Ga3 Ge2 O14 Sb1 Sr3 (P321, no. 150), (0001) biaxial strain, ε = +1.5% | r2SCAN+D3(BJ) | strain energy 3.155 meV per atom | mean in-plane stress (negative in compression) 2.457 GPa
SnO (tin monoxide) (Pmn2$_{1}$, no. 31), (001) biaxial strain, ε = -1% | DFT-LDA (remark: doubtful: it relaxed to a cell whose proportions differ from the given one's by over 8%) | strain energy 0.802 meV per atom | mean in-plane stress (negative in compression) -0.676 GPa
Na2GeN2 (I4/mmm), -1.5% biaxial strain in the (100) plane | CHGNet 0.3.0 (machine-learned potential) | strain energy 2.147 meV per atom | mean in-plane stress (negative in compression) -1.443 GPa
Bi$_{2}$SiO$_{5}$ (bismuth metasilicate) (Cmc2$_{1}$, no. 36), (100) biaxial strain, ε = -1.5% | GGA-PBEsol | strain energy 2.931 meV per atom | mean in-plane stress (negative in compression) -2.302 GPa
Br2 I1 Li1 (P6$_{3}$/mmc, no. 194), uniaxial strain ε = -1% along [1$\bar{1}$00] | MACE-MPA-0 (machine-learned potential) | strain energy 0.180 meV per atom | uniaxial stress (tension positive) -0.186 GPa
GaAlN2 (I-42d), -1.5% biaxial strain in the (001) plane | GGA-PBEsol | strain energy 4.504 meV per atom | mean in-plane stress (negative in compression) -4.218 GPa
Hf2 S1 Se5 Sn1 (P3m1, no. 156), uniaxial strain ε = +0.8% along [11$\bar{2}$0] | r2SCAN+D3(BJ) | strain energy 0.596 meV per atom | uniaxial stress (tension positive) 0.935 GPa
ZrSe$_{3}$ (zirconium triselenide) (P2$_{1}$/m, no. 11), (001) biaxial strain, ε = +1.5% | rVV10 | strain energy 3.854 meV per atom | mean in-plane stress (negative in compression) 1.622 GPa
B2NP (P-4m2), +2% biaxial strain in the (001) plane | PET-OMat-S (machine-learned potential) | strain energy 10.70 meV per atom | mean in-plane stress (negative in compression) 9.604 GPa
h-TiAl$_{2}$, (100) biaxial strain, ε = -3% | EAM (force field) | strain energy 18.89 meV per atom | mean in-plane stress (negative in compression) -6.414 GPa
WO3 (P-421m), -2.25% biaxial strain in the (100) plane, other dimensions held | PET-OMat-S (machine-learned potential) (remark: doubtful) | strain energy 16.77 meV per atom | mean in-plane stress (negative in compression) -8.679 GPa
Si3Ge7 (R3m), -2% biaxial strain in the (0001) plane | GFN1-xTB (tight binding) | strain energy 9.483 meV per atom | mean in-plane stress (negative in compression) -3.285 GPa